Calculated properties

Compound & System & Method & Remark & Result \\
\hline
polar orthorhombic (Pca21) ZrO2 with Sc on 12.5% of the cation sites and F on 6.25% of the anion sites & zero stress, one Zr28Sc4O60F4 SQS supercell, coherent switching, oxygen moving across the cation planes, Pbcm pathway & HSE06 on r²SCAN+rVV10 geometries & not checked against measurements & energy barrier to polarisation reversal, ΔEb 141.4 meV per formula unit \\
Ca-V co-doped wurtzite AlN with 4.17% Ca and 2.08% V on the cation sites & zero stress, single Al45Ca2VN48 SQS, homogeneous polarization switching via the nonpolar h-BN-like phase & r2SCAN meta-GGA & not checked against measurements & energy barrier to polarisation reversal, ΔEb 215.7 meV per formula unit; end-point energy difference of the switching path (final minus initial) at fixed dopant arrangement 0.7 meV per formula unit; Ps along c (ΔP/2) 131.7 μC/cm2 \\
polar orthorhombic (Pca21) Hf0.5Zr0.5O2 with Ce on 9.38% of the cation sites & stress-free, one quasi-random Zr15Hf14Ce3O64 cell, uniform polarization reversal with the polar and spacer layers swapping roles & DFT (PBEsol) & not checked against measurements; another path to the same state is lower & energy barrier to polarisation reversal, ΔEb 84.7 meV per formula unit \\
Ge-doped wurtzite Al0.67Sc0.33N with Ge on 12.5% of cation sites and charge-compensating vacancies on 4.17% of cation sites & 0 GPa, one Al24Sc16Ge6N48 quasirandom supercell, lowest of the unconstrained ferroelectric switching paths found, 48 formula units & HSE06 on r²SCAN+rVV10 geometries & not checked against measurements & energy barrier to polarisation reversal, ΔEb 47.4 meV per formula unit \\
wurtzite AlN with Mg on 4.17% of the cation sites and Hf on 4.17% of the cation sites & stress-free, one quasi-random Al44Mg2Hf2N48 cell, lowest unconstrained path found for polarization reversal in 48 formula units & DFT (PBEsol) & not checked against measurements & energy barrier to polarisation reversal, ΔEb 85.0 meV per formula unit \\
Si-alloyed polar Pca2₁ ZrO2 with Si on 6.25% of cation sites & (001) film, equibiaxial strain -1%, one SQS realization (Zr30Si2O64), lowest unconstrained path found for polarization switching in 32 f.u. & r²SCAN+rVV10 & not checked against measurements; the path passes a structure below both polar states & energy barrier to polarisation reversal, ΔEb 3.7 meV per formula unit \\
polar orthorhombic (Pca2_1) ZrO2, La on 3.12% of cation sites, Al on 3.12% of cation sites, compensating O vacancies on 1.56% of O sites & 0 GPa, one Zr30LaAlO63 quasirandom supercell, lowest of the unconstrained ferroelectric switching paths found, 32 formula units & HSE06 on r²SCAN+rVV10 geometries & not checked against measurements & energy barrier to polarisation reversal, ΔEb 15.1 meV per formula unit \\
Ti-alloyed polar Pca2₁ Hf0.5Zr0.5O2 with Ti on 6.25% of cation sites & 0 GPa, one Hf15Zr15Ti2O64 quasirandom supercell, lowest of the unconstrained ferroelectric switching paths found, 32 formula units & HSE06 on r²SCAN+rVV10 geometries & not checked against measurements & energy barrier to polarisation reversal, ΔEb 45.5 meV per formula unit \\
polar orthorhombic (Pca21) Hf0.5Zr0.5O2 with N on 3.12% of the anion sites and compensating vacancies on 1.56% of the O sites & stress-free, one quasi-random Hf16Zr16O61N2 cell, lowest unconstrained path found for polarization reversal in 32 formula units & HSE06 on r²SCAN+rVV10 geometries & not checked against measurements & energy barrier to polarisation reversal, ΔEb 44.2 meV per formula unit \\
Mg-Hf co-doped wurtzite GaN with 8.33% Mg and 8.33% Hf on the cation sites & zero stress, single Ga40Mg4Hf4N48 SQS, homogeneous polarization switching via the nonpolar h-BN-like phase & HSE06 on r²SCAN+rVV10 geometries & not checked against measurements & energy barrier to polarisation reversal, ΔEb 343.0 meV per formula unit \\
vacancy-compensated Er-doped Pca2₁ ZrO2, Er on 6.25% of cation sites and vacancies on 1.56% of O sites & zero stress, single Zr30Er2O63 SQS cell, homogeneous polarization switching with polar and spacer layers interchanged & r²SCAN+rVV10 & not checked against measurements & energy barrier to polarisation reversal, ΔEb 33.1 meV per formula unit; end-point energy difference of the switching path (final minus initial) at fixed dopant arrangement 15.2 meV per formula unit; Ps along c (ΔP/2) 47.8 μC/cm2 \\
polar Pca2₁ HfO2 with cation-site fractions of 12.5% In and 12.5% Nb & stress-free, single Hf24In4Nb4O64 special quasirandom structure, collective polarization reversal through the nonpolar tetragonal intermediate & r2SCAN meta-GGA & not checked against measurements; the tetragonal structure is no minimum here, so the path may pass by others & energy barrier to polarisation reversal, ΔEb 62.0 meV per formula unit; end-point energy difference of the switching path (final minus initial) at fixed dopant arrangement -0.2 meV per formula unit; Ps along c (ΔP/2) 50.9 μC/cm2 \\
O-deficient orthorhombic Pca2_1 Hf0.5Zr0.5O2 with uncompensated vacancies on 1.56% of the O sites & film orientation (001), biaxial strain -2%, one Hf16Zr16O63 SQS, switching path: uniform, via tetragonal & DFT-LDA & not checked against measurements & energy barrier to polarisation reversal, ΔEb 54.6 meV per formula unit; end-point energy difference of the switching path (final minus initial) at fixed dopant arrangement -0.2 meV per formula unit; Ps along c (ΔP/2) 62.8 μC/cm2 \\
polar orthorhombic (Pca21) HfO2 with La on 12.5% of the cation sites and Nb on 12.5% of the cation sites & stress-free, one quasi-random Hf24La4Nb4O64 cell, lowest unconstrained path found for polarization reversal in 32 formula units & r²SCAN+rVV10 & not checked against measurements & energy barrier to polarisation reversal, ΔEb 4.0 meV per formula unit \\
vacancy-compensated Ca-doped Pca2₁ ZrO2, Ca on 6.25% of cation sites and vacancies on 3.12% of O sites & zero stress, one Zr30Ca2O62 SQS supercell, coherent switching, oxygen moving across the cation planes, Pbcm pathway & r2SCAN meta-GGA & not checked against measurements; the polar phase is strongly distorted & energy barrier to polarisation reversal, ΔEb 160.8 meV per formula unit; end-point energy difference of the switching path (final minus initial) at fixed dopant arrangement 8.0 meV per formula unit; Ps along c (ΔP/2) 76.8 μC/cm2 \\
vacancy-compensated Y-doped Pca2₁ Hf0.5Zr0.5O2, Y on 6.25% of cation sites and vacancies on 1.56% of O sites & (111) film, equibiaxial strain -1%, one SQS realization (Hf15Zr15Y2O63), lowest unconstrained path found for polarization switching in 32 f.u. & r²SCAN+rVV10 & not checked against measurements; its saddle is one of uniform reversal & energy barrier to polarisation reversal, ΔEb 43.3 meV per formula unit \\
vacancy-compensated Y-doped Pca2₁ ZrO2, Y on 6.25% of cation sites and vacancies on 1.56% of O sites & zero stress, one Zr30Y2O63 SQS supercell, coherent switching, oxygen moving across the cation planes, Pbcm pathway & DFT-LDA & not checked against measurements & energy barrier to polarisation reversal, ΔEb 134.1 meV per formula unit; end-point energy difference of the switching path (final minus initial) at fixed dopant arrangement 2.2 meV per formula unit; Ps along c (ΔP/2) 66.8 μC/cm2 \\
wurtzite AlN with a Sc cation site fraction of 16.7% and every dopant column along c fully occupied & stress-free Al40Sc8N48 supercell, coherent polarization reversal via the layered hexagonal structure & HSE06 on r²SCAN+rVV10 geometries & not checked against measurements & energy barrier to polarisation reversal, ΔEb 163.0 meV per formula unit \\
vacancy-compensated Mn-doped Pca2₁ HfO2, Mn on 6.25% of cation sites and vacancies on 3.12% of O sites & zero stress, one Hf30Mn2O62 SQS supercell, coherent switching, oxygen moving across the cation planes, Pbcm pathway & r2SCAN meta-GGA & not checked against measurements & energy barrier to polarisation reversal, ΔEb 161.6 meV per formula unit; end-point energy difference of the switching path (final minus initial) at fixed dopant arrangement 0.1 meV per formula unit; Ps along c (ΔP/2) 66.1 μC/cm2 \\
O-deficient orthorhombic Pca2_1 Hf0.75Zr0.25O2 with uncompensated vacancies on 3.12% of the O sites & 0 GPa, one Hf24Zr8O62 quasirandom supercell, lowest of the unconstrained ferroelectric switching paths found, 32 formula units & DFT (PBEsol) & not checked against measurements; a path that begins at a vacancy wasn't tried & energy barrier to polarisation reversal, ΔEb 53.6 meV per formula unit \\
polar Pca2₁ ZrO2 with cation-site fractions of 6.25% La and 6.25% Nb & 0 GPa, one Zr28La2Nb2O64 quasirandom supercell, lowest of the unconstrained ferroelectric switching paths found, 32 formula units & HSE06 on r²SCAN+rVV10 geometries & not checked against measurements; its saddle is one of uniform reversal & energy barrier to polarisation reversal, ΔEb 16.8 meV per formula unit \\
wurtzite-type Al0.83Sc0.17N with lanthanum substituted on 12.5% of the cation sites & 0 GPa, one Al34Sc8La6N48 quasirandom supercell, lowest of the unconstrained ferroelectric switching paths found, 48 formula units & r²SCAN+rVV10 & not checked against measurements & energy barrier to polarisation reversal, ΔEb 24.2 meV per formula unit \\
polar o-phase ZrO2 (Pca2_1) doped with Al on 6.25% of cation sites, with 1.56% of the O sites vacant for charge compensation and a further 3.12% vacant uncompensated & zero stress, one Zr30Al2O61 SQS supercell, coherent switching, oxygen moving across the cation planes, Pbcm pathway & r2SCAN meta-GGA & not checked against measurements & energy barrier to polarisation reversal, ΔEb 150.9 meV per formula unit; end-point energy difference of the switching path (final minus initial) at fixed dopant arrangement 55.0 meV per formula unit; Ps along c (ΔP/2) 72.3 μC/cm2 \\
polar orthorhombic (Pca21) ZrO2 with Y on 6.25% of the cation sites and compensating vacancies on 1.56% of the O sites, with the dopants filling adjacent cation planes in turn, normal to the polar phase's c axis & stress-free, Zr30Y2O63 cell, uniform polarization reversal through the tetragonal structure & HSE06 on r²SCAN+rVV10 geometries & not checked against measurements & energy barrier to polarisation reversal, ΔEb 20.6 meV per formula unit \\